Crystal & Symmetry & Method & Result \\
\hline
YZr$_2$Zn & P4mm & r2SCAN & average QTAIM atomic volume of Y 19.4 Å3; average QTAIM atomic volume of Zr 24.1 Å3; average QTAIM atomic volume of Zn 24.1 Å3 \\
Rb4Bi3SbSe8 & R-3m & r2SCAN+rVV10 & ΔE$_f$ -0.88 eV/atom \\
Na4PrEr3S8 & R-3m & r2SCAN & ab-plane hole mass 0.83 m0; m$_h$* (∥ c) 2.6 m0 \\
HfZr2AuN & #123 & r2SCAN & volume per atom 17.3 A^3/atom \\
TiNb2S4 & C2/m & r2SCAN & μ$_{0M}$ 0.10 T; spin polarisation at the Fermi level 51 % \\
BaRuIrO$_6$ & P312 & r2SCAN & effective mass of electrons 2.20 m0 \\
zircosulfate (Zr(SO$_4$)$_2$·4H$_2$O) & - & HSE06 & computed direct band gap 5.87 eV; computed E$_g$ (with SOC) 5.85 eV \\
NaBaSbS$_3$ & P2$_1$/c & r2SCAN+rVV10 & average QTAIM atomic volume of Na 10.2 Å3; average QTAIM atomic volume of Ba 26.4 Å3; average QTAIM atomic volume of Sb 24.9 Å3; average QTAIM atomic volume of S 33.4 Å3 \\
Y$_4$Pt$_3$Sn & Pmm2 & r2SCAN & DOS(E$_F$) 0.73 per eV per atom \\
SrPt$_3$In$_6$ & P2$_1$/m & r2SCAN & DOS(E$_F$) 0.42 per eV per atom \\
Ga$_2$Se$_5$ & I4/m & r2SCAN+rVV10 & energy separation between the two highest valence bands 0.16 eV \\
Nb$_6$VPt & Pm$\bar{3}$ & r2SCAN & on-site magnetic moment m_V 1.31 μ_B \\